Calculated properties

DFT (r2SCAN) predicts that the (10-11) surface of Cu2InO4 (R-3m) has a surface energy per unit area of 0.69 J/m^2.
DFT (r2SCAN) predicts that the (10-10) surface plane of hexagonal Cs5SiAs3 (P-62m, hexagonal) (remark: perhaps lowered by a distortion) has a surface energy per unit area of 0.13 J/m^2.
DFT (r2SCAN) gives the (101) surface plane of orthorhombic NbNiIr (Pnma, orthorhombic) (NM calculation) a surface energy per unit area of 2.52 J/m^2.
r²SCAN+rVV10 predicts that the (310) surface of Mo3Sb5Te2 (I4/mmm) (remark: may be polar) has a surface energy per unit area of 1.41 J/m^2.
DFT (r2SCAN) gives the (010) surface plane of orthorhombic BaMgAg4 (Cmmm, orthorhombic) a surface energy per unit area of 0.75 J/m^2.
r²SCAN+U predicts that the (100) surface plane of tetragonal NaMnInF6 (P4_2nm, tetragonal) has a surface energy per unit area of 0.70 J/m^2.
DFT (r2SCAN) gives the (001) surface plane of tetragonal ordered PtHg0.2Zn0.8 (P4/mmm, tetragonal) (different surface termination) a surface energy per unit area of 1.21 J/m^2.
DFT (r2SCAN) gives the (01-13) surface plane of trigonal InGaAlBiSb2 (P3m1, trigonal) a surface energy per unit area of 0.52 J/m^2.